Relaxed structures from a DFT study of an O vacancy near the interface of Al2O3 on Ga-terminated GaAs(001)

They can include metastable forms and reference structures, such as a clean host or a free molecule. Learned potentials proposed many of the starting structures, and made any amorphous part.

A periodic cell (Al56As48Ga56H2O94, charge +1, net moment 1 μB), relaxed in r2SCAN:
256
Lattice="11.3358 0 0 0 11.3358 0 -0.0466 0.1965 31.2178" pbc="T T T"
O 1.78 4.042 0.235
Ga 8.725 8.565 0.21
Ga 5.654 5.749 0.315
Ga 2.643 8.832 0.275
Ga 5.401 0.495 0.427
Ga 0.177 11.251 0.35
Ga 8.175 3.106 0.54
Ga 2.959 2.923 1.001
As 9.946 4.418 1.524
As 1.351 7.142 1.496
As 7.104 7.304 1.584
As 9.928 10.037 1.721
As 4.199 10.106 1.685
As 1.414 1.346 1.908
As 7.02 1.516 1.872
As 4.427 4.456 2.013
Ga 8.511 5.811 3.016
Ga 11.313 2.955 3.055
Ga 2.756 5.828 3.096
Ga 0.016 8.539 3.057
Ga 5.671 8.671 3.053
Ga 8.51 0.058 3.188
Ga 2.853 0.031 3.301
Ga 5.715 2.958 3.387
As 9.895 1.566 4.52
As 1.372 4.369 4.508
As 9.91 7.177 4.505
As 4.217 7.255 4.48
As 7.178 4.435 4.59
As 1.382 9.935 4.576
As 7.051 10.017 4.564
As 4.233 1.509 4.663
Ga 11.313 0.101 5.923
Ga 5.637 5.82 5.914
Ga 8.486 8.58 5.947
Ga 5.664 0.096 6.033
Ga 2.776 2.961 5.984
Ga 8.518 2.96 5.997
Ga 11.303 5.766 5.953
Ga 2.825 8.587 5.994
As 4.233 4.387 7.343
As 9.898 10.024 7.343
As 1.371 1.508 7.374
As 7.082 1.545 7.392
As 9.913 4.361 7.404
As 1.389 7.175 7.38
As 7.047 7.191 7.373
As 4.222 10.013 7.405
Ga 2.793 0.093 8.803
Ga 8.495 0.1 8.774
Ga 11.295 2.917 8.804
Ga 5.627 2.956 8.783
Ga 2.818 5.776 8.784
Ga 8.454 5.758 8.794
Ga 5.638 8.601 8.81
Ga 11.309 8.615 8.787
As 4.219 1.516 10.189
As 9.88 1.494 10.224
As 1.394 4.346 10.159
As 7.037 4.35 10.227
As 4.203 7.203 10.221
As 9.865 7.199 10.182
As 1.383 10.015 10.239
As 7.074 10.033 10.178
Ga 11.313 5.773 11.545
Ga 5.655 0.093 11.592
Ga 2.768 2.92 11.574
Ga 8.421 2.874 11.634
Ga 5.623 5.797 11.627
Ga 8.453 8.613 11.613
Ga 11.304 0.102 11.661
Ga 2.793 8.598 11.686
As 9.907 4.326 12.919
As 4.158 4.351 12.952
As 1.338 7.133 13.048
As 6.999 7.263 13.045
As 4.271 10.044 13.043
As 1.389 1.543 13.054
As 7.003 1.465 13.1
As 9.887 9.984 13.053
Ga 8.492 5.764 14.236
Ga 2.89 0.165 14.427
Ga 5.492 2.947 14.395
Ga 11.277 2.989 14.433
Ga 2.776 5.698 14.437
Ga 11.311 8.59 14.49
Ga 8.438 11.32 14.491
Ga 5.555 8.612 14.593
As 6.993 4.443 15.566
As 9.866 1.5 15.795
As 9.833 7.05 15.813
As 1.583 9.971 15.766
As 1.353 4.318 15.949
As 4.01 7.179 15.886
As 4.117 1.649 15.98
As 7.091 9.957 16.082
Ga 8.209 2.894 16.882
Ga 0.213 0.191 16.95
Ga 5.624 5.807 17.036
Ga 5.802 0.39 17.202
Ga 0.148 5.977 17.306
Ga 8.208 8.022 17.332
Ga 2.368 2.716 17.578
Ga 2.643 8.552 17.64
O 6.966 1.786 17.882
O 6.67 7.151 17.947
O 0.897 7.675 17.894
H 5.038 4.748 18.055
O 1.275 1.236 18.172
O 11.145 10.411 18.411
O 8.673 3.708 18.453
O 4.295 8.363 18.647
O 4.774 11.196 18.667
Al 11.105 8.705 18.8
O 11.23 5.093 18.917
O 9.427 8.005 18.857
O 2.806 3.881 18.982
O 2.291 9.973 19.203
Al 7.522 2.443 19.487
Al 5.82 7.608 19.523
Al 1.095 11.285 19.525
Al 10.005 3.882 19.665
Al 3.983 9.732 19.761
Al 4.378 4.034 20.046
Al 5.2 0.766 20.072
O 6.37 3.778 20.099
Al 1.367 4.748 20.092
O 4.932 6.062 20.231
O 6.907 0.737 20.303
O 9.105 2.313 20.303
O 0.313 3.173 20.332
O 1.875 6.596 20.26
O 7.34 6.905 20.407
O 6.056 9.287 20.433
Al 8.88 7.684 20.566
O -0.022 8.608 20.586
O 4.335 2.208 20.656
Al 7.22 5.198 20.822
O 10.874 11.279 20.766
O 9.036 4.91 20.874
O 1.824 0.877 20.977
Al 3.458 6.689 21.008
O 8.728 9.359 21.117
O 3.081 4.647 21.243
O 3.792 8.442 21.166
Al 7.318 10.482 21.166
O 4.268 10.996 21.165
Al 9.71 1.121 21.33
Al 0.579 7.082 21.392
Al 0.865 2.201 21.643
O 0.32 5.298 21.647
Al 10.396 9.803 21.596
Al 3.361 1.157 21.763
O 9.887 7.147 22.044
O 8.546 0.235 22.211
Al 4.992 9.285 22.214
Al 10.003 5.282 22.383
O 10.733 1.846 22.602
O 6.76 5.224 22.561
O 2.122 2.743 22.797
O 6.451 10.326 22.816
O 3.535 6.525 22.902
Al 2.951 4.46 22.986
O 1.048 7.711 23.004
O 6.005 7.877 23.018
O 6.655 2.168 23.215
O 9.025 3.89 23.348
Al 5.373 6.198 23.29
O 3.914 0.857 23.425
O 10.71 9.703 23.356
Al 7.245 3.827 23.552
O 4.611 4.309 23.576
O 3.685 9.403 23.597
Al 7.599 0.329 23.696
Al 10.641 7.657 23.812
Al 2.646 7.9 23.758
Al 9.823 2.46 23.983
O 10.673 5.858 24.006
Al 7.124 8.847 24.059
Al 5.267 1.685 24.152
O 1.431 0.679 24.269
Al 3.017 10.882 24.433
O 2.021 4.431 24.534
Al 0.311 10.679 24.543
Al 1.52 2.542 24.584
O 8.179 10.209 24.591
O 8.75 7.828 24.666
O 8.688 1.42 24.806
O 11.153 3.066 24.94
O 6.299 0.526 25.091
O 5.272 6.239 25.059
O 1.711 9.718 25.07
O 6.808 4.161 25.254
Al 4.989 4.41 25.327
Al 10.901 4.797 25.343
O 4.658 2.615 25.505
O 2.329 7.182 25.464
Al 9.418 9.404 25.533
O 10.992 8.193 25.574
O 6.072 8.898 25.588
O 10.511 10.829 25.91
O 3.941 11.324 25.916
Al 2.238 5.452 25.965
Al 7.591 1.22 26.237
O 9.421 5.129 26.234
Al 1.315 8.451 26.239
O 2.035 2.259 26.347
Al 5.873 7.281 26.321
Al 5.602 10.477 26.289
Al 8.988 7.07 26.462
Al 3.697 1.647 26.57
O 3.756 4.815 26.604
O 0.647 5.198 26.718
Al 7.703 4.594 26.796
O 7.352 6.456 26.778
O 7.895 2.694 27.109
O 8.854 8.87 27.117
O 6.886 11.287 27.352
O 4.712 7.139 27.673
Al 10.512 11.071 27.677
Al 0.897 2.238 27.758
O 2.1 8.944 27.779
O 4.837 9.799 27.82
O 10.016 6.884 27.934
O 0.722 0.499 28.043
O 10.703 3.076 27.961
Al 10.454 5.146 28.055
Al 4.46 5.401 28.144
O 4.374 1.549 28.181
O 6.038 4.558 28.172
O 9.125 0.642 28.332
Al 3.764 8.465 28.386
Al 9.076 2.536 28.458
O 8.691 4.571 28.519
O 11.009 9.636 28.543
Al 9.683 8.436 28.779
Al 4.692 11.183 28.848
Al 1.411 10.285 28.959
Al 7.642 11 28.971
O 1.926 2.841 29.06
O 3.139 5.367 29.193
Al 7.215 4.17 29.411
O 2.975 11.286 29.357
Al 3.178 1.726 29.531
O 0.154 5.303 29.554
O 8.365 9.541 29.674
Al 1.764 4.547 29.79
O 8.047 2.608 29.935
O 6.093 11.37 29.93
O 3.598 8.568 30.066
H 10.824 0.978 30.439
O 9.87 7.637 30.483
O 1.183 10.091 30.739
O 4.062 1.994 31
O 6.932 4.644 31.042
Ga 10.976 6.235 31.152

A periodic cell (Al56As48Ga56H2O94, charge +2), relaxed in r2SCAN:
256
Lattice="11.3358 0 0 0 11.3358 0 -0.0466 0.1965 31.2178" pbc="T T T"
Ga 8.792 8.605 0.16
O 1.728 4.077 0.326
Ga 2.667 8.929 0.29
Ga 0.213 11.302 0.298
Ga 5.44 0.574 0.435
Ga 8.266 3.067 0.529
Ga 5.938 5.552 0.829
Ga 2.923 2.884 0.957
As 1.391 7.174 1.428
As 9.981 4.447 1.511
As 7.169 7.403 1.618
As 9.973 10.06 1.689
As 4.234 10.166 1.7
As 1.406 1.341 1.924
As 7.062 1.542 1.888
As 4.348 4.386 2.094
Ga 0.055 8.569 3.033
Ga 11.327 2.976 3.062
Ga 8.568 5.806 3.053
Ga 2.741 5.898 3.115
Ga 5.661 8.712 3.102
Ga 8.553 0.064 3.191
Ga 2.853 0.053 3.327
Ga 5.758 2.938 3.443
As 9.916 1.583 4.522
As 1.384 4.395 4.502
As 9.951 7.21 4.494
As 4.23 7.275 4.495
As 7.199 4.454 4.607
As 1.397 9.942 4.584
As 7.082 10.042 4.569
As 4.243 1.515 4.684
Ga -0.008 0.117 5.937
Ga 5.654 5.837 5.94
Ga 2.79 2.988 5.999
Ga 8.539 2.965 6.017
Ga 11.319 5.78 5.968
Ga 2.833 8.604 6.021
Ga 8.509 8.596 5.96
Ga 5.683 0.107 6.058
As 9.914 10.041 7.348
As 1.385 1.527 7.374
As 7.096 1.561 7.402
As 4.247 4.405 7.35
As 9.928 4.377 7.408
As 1.4 7.188 7.389
As 7.068 7.21 7.377
As 4.237 10.025 7.414
Ga 2.805 0.11 8.817
Ga 8.508 0.111 8.79
Ga 11.308 2.931 8.818
Ga 5.638 2.971 8.801
Ga 2.829 5.79 8.801
Ga 8.468 5.771 8.809
Ga 5.653 8.614 8.827
Ga 11.32 8.63 8.804
As 4.229 1.532 10.194
As 9.892 1.509 10.227
As 1.404 4.359 10.164
As 7.048 4.365 10.231
As 4.214 7.216 10.225
As 9.874 7.214 10.187
As 1.394 10.031 10.242
As 7.085 10.047 10.184
Ga 5.663 0.107 11.603
Ga 2.775 2.933 11.587
Ga 8.429 2.886 11.645
Ga -0.015 5.786 11.555
Ga 5.631 5.809 11.64
Ga 8.461 8.625 11.627
Ga 11.311 0.114 11.673
Ga 2.801 8.611 11.697
As 9.914 4.338 12.92
As 4.165 4.364 12.956
As 1.344 7.146 13.048
As 7.004 7.276 13.049
As 4.278 10.057 13.042
As 7.009 1.478 13.102
As 1.395 1.556 13.057
As 9.892 9.998 13.057
Ga 8.495 5.773 14.24
Ga 2.894 0.172 14.432
Ga 5.495 2.957 14.403
Ga 11.282 3.003 14.44
Ga 2.782 5.713 14.446
Ga -0.021 8.599 14.497
Ga 8.44 11.332 14.5
Ga 5.557 8.626 14.601
As 6.993 4.457 15.566
As 9.868 1.514 15.794
As 9.834 7.058 15.809
As 1.585 9.978 15.765
As 1.361 4.329 15.948
As 4.007 7.203 15.886
As 4.121 1.652 15.978
As 7.092 9.968 16.085
Ga 0.212 0.197 16.947
Ga 8.205 2.904 16.883
Ga 5.619 5.826 17.032
Ga 5.799 0.396 17.217
Ga 0.149 5.986 17.306
Ga 8.207 8.028 17.332
Ga 2.371 2.713 17.574
Ga 2.628 8.571 17.665
O 6.968 1.79 17.874
O 6.662 7.17 17.939
O 0.888 7.687 17.889
H 5.034 4.776 18.047
O 1.276 1.237 18.165
O 11.143 10.413 18.401
O 8.665 3.717 18.45
O 4.277 8.353 18.663
O 4.762 11.213 18.677
O 9.421 8.003 18.85
Al 11.092 8.71 18.802
O 11.228 5.096 18.908
O 2.819 3.874 18.966
O 2.291 9.973 19.195
Al 7.51 2.442 19.487
Al 5.817 7.613 19.525
Al 1.088 11.283 19.522
Al 9.999 3.887 19.66
Al 3.986 9.735 19.773
Al 5.182 0.776 20.094
O 6.353 3.777 20.091
Al 4.36 4.022 20.061
Al 1.361 4.756 20.093
O 1.86 6.612 20.249
O 6.893 0.742 20.3
O 9.095 2.318 20.299
O 0.308 3.179 20.324
O 4.923 6.071 20.251
O 7.332 6.907 20.396
O 6.031 9.292 20.419
Al 8.873 7.682 20.564
O 11.295 8.615 20.588
O 4.317 2.21 20.691
Al 7.211 5.199 20.808
O 10.861 11.276 20.754
O 9.03 4.921 20.86
O 1.812 0.872 20.969
Al 3.442 6.714 20.995
O 8.709 9.355 21.102
O 3.035 4.644 21.218
O 3.761 8.466 21.19
Al 7.298 10.475 21.159
O 4.252 11 21.178
Al 9.697 1.118 21.318
Al 0.568 7.093 21.389
Al 0.853 2.198 21.629
O 0.307 5.309 21.641
Al 10.37 9.812 21.601
Al 3.332 1.151 21.791
O 9.873 7.154 22.048
O 8.547 0.215 22.2
Al 4.959 9.314 22.241
Al 9.989 5.285 22.376
O 6.769 5.228 22.549
O 10.726 1.84 22.588
O 2.119 2.722 22.789
O 6.421 10.349 22.805
O 3.518 6.525 22.879
Al 2.927 4.455 22.959
O 1.039 7.721 23.005
O 5.976 7.893 23.018
O 6.646 2.147 23.187
O 9.017 3.883 23.326
Al 5.364 6.201 23.25
O 3.889 0.818 23.449
O 10.699 9.704 23.365
Al 7.238 3.808 23.52
O 4.602 4.322 23.497
O 3.655 9.413 23.646
Al 7.588 0.298 23.679
Al 2.65 7.889 23.737
Al 10.635 7.655 23.805
Al 9.811 2.454 23.963
O 10.657 5.859 24.002
Al 5.27 1.635 24.123
Al 7.073 8.819 24.114
O 1.41 0.687 24.292
O 1.995 4.439 24.504
Al 3.007 10.896 24.514
Al 1.498 2.542 24.579
O 8.154 10.179 24.582
Al 0.29 10.685 24.564
O 8.723 7.8 24.693
O 8.679 1.401 24.774
O 11.133 3.066 24.924
O 5.267 6.214 25.019
O 6.288 0.508 25.093
O 6.801 4.121 25.23
Al 4.986 4.407 25.235
O 1.69 9.765 25.163
Al 10.898 4.793 25.328
O 4.636 2.616 25.409
O 2.319 7.183 25.445
Al 9.395 9.38 25.524
O 10.981 8.193 25.566
O 6.039 8.874 25.637
Al 2.249 5.453 25.938
O 10.459 10.821 25.914
O 3.934 11.384 26.03
Al 7.584 1.216 26.198
O 9.417 5.104 26.239
Al 1.295 8.428 26.229
O 1.992 2.282 26.355
Al 5.794 7.207 26.366
Al 5.585 10.475 26.381
O 3.738 4.719 26.531
Al 8.945 7.036 26.457
Al 3.686 1.755 26.571
O 0.654 5.204 26.704
Al 7.684 4.554 26.779
O 7.323 6.408 26.789
O 7.949 2.667 27.091
O 8.848 8.86 27.125
O 6.919 11.301 27.347
O 4.608 7.039 27.621
Al 10.471 11.044 27.672
Al 0.889 2.206 27.778
O 2.084 8.888 27.809
O 10.014 6.864 27.92
O 4.884 9.713 27.867
O 0.7 0.463 27.995
O 10.712 3.067 27.953
Al 10.477 5.127 28.02
O 4.207 2.455 28.107
Al 4.37 4.369 28.136
O 6.136 4.409 28.14
Al 3.761 8.347 28.253
O 9.135 0.626 28.407
Al 9.098 2.515 28.451
O 8.747 4.553 28.551
O 11.012 9.628 28.556
Al 9.688 8.419 28.736
Al 1.422 10.329 28.855
Al 7.616 10.99 28.955
O 3.109 11.417 29.126
O 1.774 2.696 29.226
O 3.3 4.947 29.325
Al 7.28 4.172 29.415
Al 4.568 10.444 29.405
Al 3.287 1.805 29.453
O 0.21 5.302 29.529
O 8.349 9.525 29.662
Al 1.744 4.424 29.848
O 8.069 2.6 29.958
O 3.782 8.912 29.985
O 6.043 11.257 29.996
H 10.824 1.024 30.419
O 9.897 7.638 30.462
O 1.319 10.215 30.66
O 4.078 2.01 31
O 6.947 4.647 31.047
Ga 11.007 6.233 31.098

A periodic cell (Al56As48Ga56H2O94, charge +2), relaxed in r2SCAN:
256
Lattice="11.3358 0 0 0 11.3358 0 -0.0466 0.1965 31.2178" pbc="T T T"
Ga 7.888 2.833 0.001
Ga 8.555 8.54 0.105
Ga 0.013 11.188 0.238
O 1.735 4.018 0.297
Ga 2.519 8.884 0.285
Ga 5.252 0.488 0.656
Ga 2.739 2.756 1.106
As 9.661 4.28 1.142
As 6.785 7.018 1.113
As 1.254 7.117 1.393
As 9.802 9.952 1.652
As 7.008 1.522 1.832
As 4.049 10.043 1.755
As 1.163 1.213 1.902
As 4.281 4.298 2.013
Ga 8.287 5.693 2.713
Ga 11.056 2.918 2.897
Ga 5.571 8.44 2.867
Ga 2.635 5.815 3.02
Ga 11.229 8.489 3.002
Ga 8.433 11.322 3.143
Ga 2.663 11.31 3.329
Ga 5.691 2.88 3.373
As 1.217 4.296 4.347
As 9.733 7.049 4.3
As 4.12 7.176 4.418
As 6.927 9.879 4.399
As 9.776 1.516 4.475
As 7.106 4.417 4.515
As 4.129 1.452 4.595
As 1.238 9.846 4.573
Ga 11.168 5.701 5.825
Ga 8.386 8.493 5.826
Ga 11.199 0.058 5.903
Ga 2.656 2.921 5.899
Ga 5.548 5.76 5.871
Ga 5.566 11.324 5.934
Ga 8.415 2.913 5.954
Ga 2.732 8.517 5.96
As 1.286 1.465 7.32
As 6.975 1.466 7.307
As 4.129 4.33 7.274
As 9.829 4.312 7.342
As 1.27 7.094 7.294
As 6.967 7.142 7.311
As 9.78 9.946 7.266
As 4.137 9.949 7.352
Ga 5.537 2.893 8.726
Ga 2.725 5.728 8.733
Ga 11.224 8.564 8.729
Ga 8.406 11.38 8.723
Ga 2.724 0.055 8.763
Ga 11.223 2.883 8.767
Ga 8.385 5.72 8.751
Ga 5.573 8.556 8.773
As 1.326 4.305 10.132
As 9.8 7.156 10.149
As 7.004 9.99 10.15
As 9.809 1.447 10.169
As 4.15 1.474 10.159
As 6.965 4.299 10.167
As 4.13 7.155 10.17
As 1.31 9.969 10.183
Ga 11.262 5.748 11.534
Ga 8.367 2.844 11.6
Ga 2.718 2.896 11.562
Ga 5.568 5.76 11.594
Ga 8.403 8.582 11.597
Ga 5.603 11.401 11.579
Ga 11.25 11.407 11.628
Ga 2.741 8.569 11.654
As 4.119 4.326 12.946
As 9.858 4.295 12.901
As 1.344 1.512 13.033
As 1.302 7.111 13.034
As 6.95 7.228 13.025
As 4.222 10.014 13.024
As 9.844 9.959 13.035
As 6.962 1.444 13.082
Ga 8.457 5.742 14.236
Ga 2.86 0.149 14.426
Ga 5.469 2.934 14.402
Ga 11.247 2.97 14.427
Ga 2.757 5.695 14.447
Ga 11.293 8.586 14.487
Ga 8.41 11.309 14.487
Ga 5.526 8.6 14.591
As 6.971 4.428 15.588
As 9.848 1.482 15.799
As 9.819 7.038 15.803
As 1.572 9.959 15.779
As 1.34 4.305 15.946
As 4 7.174 15.912
As 4.107 1.628 15.991
As 7.064 9.956 16.084
Ga 8.203 2.882 16.907
Ga 0.222 0.203 16.967
Ga 5.63 5.819 17.076
Ga 5.798 0.396 17.256
Ga 0.154 5.985 17.3
Ga 8.216 8.032 17.333
Ga 2.382 2.729 17.601
Ga 2.675 8.564 17.695
O 6.972 1.786 17.928
O 0.915 7.677 17.897
O 6.687 7.164 17.968
H 5.042 4.764 18.099
O 1.294 1.25 18.185
O 11.178 10.431 18.432
O 8.7 3.691 18.468
O 4.331 8.392 18.709
O 4.797 11.217 18.742
O 9.444 8.038 18.85
Al 11.122 8.721 18.783
O 11.257 5.096 18.911
O 2.831 3.877 19.027
O 2.323 9.981 19.235
Al 7.553 2.456 19.533
Al 1.141 11.31 19.549
Al 5.872 7.648 19.562
Al 10.024 3.9 19.685
Al 4.003 9.75 19.838
O 6.401 3.801 20.133
Al 4.433 4.012 20.081
Al 1.393 4.769 20.081
Al 5.23 0.776 20.154
O 5.034 6.112 20.268
O 1.972 6.593 20.262
O 6.942 0.768 20.369
O 9.142 2.34 20.351
O 0.353 3.195 20.36
O 7.391 6.959 20.435
O 6.083 9.321 20.52
Al 8.924 7.735 20.577
O 0.019 8.613 20.564
O 4.384 2.226 20.727
O 10.927 11.317 20.78
O 9.05 4.943 20.878
Al 7.216 5.253 20.857
O 1.897 0.889 21.006
Al 3.548 6.685 21.052
O 8.779 9.421 21.113
O 3.214 4.684 21.292
O 3.809 8.463 21.254
Al 7.369 10.534 21.25
O 4.299 11.021 21.259
Al 9.768 1.155 21.377
Al 0.668 7.111 21.368
O 0.347 5.348 21.611
Al 10.456 9.822 21.566
Al 0.944 2.222 21.652
Al 3.409 1.212 21.884
O 9.918 7.192 22.053
O 8.604 0.297 22.29
Al 5.049 9.33 22.271
Al 10.038 5.318 22.364
O 10.829 1.856 22.643
O 6.812 5.262 22.614
O 2.258 2.728 22.79
O 6.509 10.375 22.899
Al 3.103 4.475 23.025
O 3.627 6.543 22.958
O 1.126 7.734 22.986
O 6.045 7.927 23.133
O 6.741 2.198 23.337
O 10.793 9.705 23.311
O 9.114 3.912 23.36
Al 5.45 6.235 23.413
O 4.044 0.912 23.552
Al 7.333 3.88 23.626
O 4.711 4.381 23.741
Al 2.733 7.96 23.724
O 3.77 9.467 23.67
Al 7.674 0.43 23.798
Al 10.694 7.675 23.764
Al 9.902 2.48 24.012
O 10.712 5.886 23.988
Al 7.142 8.95 24.146
O 1.55 0.727 24.288
Al 5.395 1.713 24.326
Al 0.431 10.713 24.433
O 2.054 4.448 24.474
Al 3.142 10.947 24.547
Al 1.605 2.581 24.595
O 8.252 10.288 24.648
O 8.763 7.88 24.686
O 8.763 1.522 24.91
O 11.226 3.097 24.976
O 1.788 9.769 25.083
O 5.332 6.31 25.207
O 6.426 0.56 25.284
O 6.965 4.289 25.31
Al 10.867 4.827 25.33
O 2.378 7.244 25.438
Al 5.131 4.488 25.51
O 11.026 8.178 25.538
Al 9.51 9.43 25.484
O 4.809 2.704 25.645
O 6.123 9.014 25.72
O 10.655 10.809 25.775
Al 2.191 5.517 25.851
O 4.02 11.43 26.092
Al 1.32 8.48 26.177
O 9.428 5.208 26.264
O 2.158 2.338 26.372
Al 5.95 7.391 26.418
Al 7.831 1.13 26.452
Al 9.065 7.148 26.477
Al 5.686 10.59 26.525
Al 3.822 1.771 26.696
O 3.592 4.882 26.664
O 0.646 5.279 26.658
Al 7.721 4.77 26.938
O 7.423 6.607 26.939
O 8.949 8.942 27.091
O 7.497 2.691 27.353
Al 10.606 11.199 27.473
O 9.286 0.962 27.616
O 6.911 11.374 27.627
O 5.909 4.609 27.71
O 4.675 7.156 27.731
Al 1 2.349 27.754
O 2.057 8.958 27.768
O 4.871 9.767 27.938
O 0.795 0.606 27.976
O 10.824 3.185 27.992
O 10.08 6.943 27.966
Al 10.515 5.173 28.05
Al 4.416 5.449 28.077
O 4.631 2.141 28.301
Al 3.698 8.49 28.251
Al 9.114 2.643 28.386
O 8.788 4.435 28.545
O 11.008 9.813 28.487
Al 6.183 3.073 28.564
Al 9.712 8.573 28.726
Al 1.397 10.43 28.858
O 2.08 2.923 29.063
O 3.06 11.434 29.177
Al 7.522 11.321 29.31
Al 3.372 1.797 29.531
O 0.394 5.432 29.479
Al 4.512 10.449 29.508
O 3.678 5.186 29.651
O 8.38 9.791 29.705
O 8.088 1.777 29.751
Al 1.906 4.55 29.885
O 3.685 8.905 29.989
O 5.893 11.266 30.206
H 10.698 0.906 30.303
O 6.286 3.746 30.265
O 9.84 7.74 30.415
O 1.225 10.186 30.632
Ga 10.885 6.252 31.017
Ga 5.197 5.09 31.118
O 3.938 1.936 31.152
